Computed values

The 12 non-hydroxyl O atoms (those within 4 Å of the defect) at interstitial H (charge +1; as a hydroxyl; nearest metals In at 2.7 Å, In at 2.7 Å, In at 2.8 Å, In at 3.2 Å and Ga at 3.4 Å) in a-InGaZnO (In:Ga:Zn = 2:1:1) was studied in r²SCAN (remark: not checked against measurements; a learned potential made the glass; without the cell's charged background, about 0.2 eV higher per unit of positive charge), where its site-averaged initial-state O 1s CLBE shift relative to the same sites without the defect equals 0.13 eV.